According to r²SCAN+rVV10, the reaction HfCl4 → HfCl3* + Cl* at a full inhibitor layer of aniline (bound by aniline → C6H6N* + ½ H2; 2.6 per nm²) on bare Mo(110) (1.54 nm² cell) (remark: an unconfirmed saddle; the inhibitors move aside, over an unknown barrier) has a d(Hf–Cl) of the reacting pair at the TS of 3.57 Å and a d(Cl–Mo) of the reacting pair at the TS of 2.61 Å. At the r²SCAN+rVV10 level, the reaction HfCl4 → HfCl3* + Cl* at a full inhibitor layer of butyl(dimethylamino)dimethylsilane (bound by SiMe2(nBu)(NMe2) → SiC8H20N* + ½ H2; 1.3 per nm²), less one molecule per cell, on bare Cu(111) slab (in-plane cell area 1.48 nm²) shows a d(Hf–Cl) of the reacting pair at the TS of 3.25 Å and a d(Cl–Cu) of the reacting pair at the TS of 2.40 Å. At the r²SCAN+rVV10 level, the reaction HfCl4 → HfCl3* + Cl* at a full inhibitor layer of benzenethiol (bound by PhSH → C6H5* + S* + ½ H2; 1.9 per nm²), less one molecule per cell, on bare Ru(0001) (1.57 nm² cell) shows a d(Hf–Cl) of the reacting pair at the TS of 3.72 Å, a d(Hf–Ru) of the reacting pair at the TS of 2.87 Å and a d(Cl–Ru) of the reacting pair at the TS of 3.23 Å. According to r²SCAN+rVV10, the reaction HfCl4 → HfCl3* + Cl* at a full inhibitor layer of acetic acid (bound by AcOH → C2H3O2* + ½ H2; 7.4 per nm²), less one molecule per cell, on bare W(110) slab (in-plane cell area 1.48 nm²) (remark: the inhibitors move aside, over an unknown barrier) has a d(Hf–Cl) of the reacting pair at the TS of 2.86 Å and a d(Cl–W) of the reacting pair at the TS of 2.47 Å.